* fluorine substituting for oxygen in amorphous indium gallium oxide with In:Ga = 1:5, at an O site originally bonded to Ga at 1.87 Å, Ga at 1.91 Å, Ga at 1.92 Å: hybrid DFT (HSE06) (remark: a learned potential made the glass; not checked against measurements; one site in one model; includes a lasting rearrangement of the glass) energy of reaction of ½F2 with the oxygen vacancy of charge 0 to give a filled site of charge +1 (Fermi level at the bottom of the conduction band, negative if energetically favourable) -4.31 eV, energy of reaction of ½F2 with the oxygen vacancy of charge +2 to give a filled site of charge +1 (Fermi level at the bottom of the conduction band, negative if energetically favourable) -4.01 eV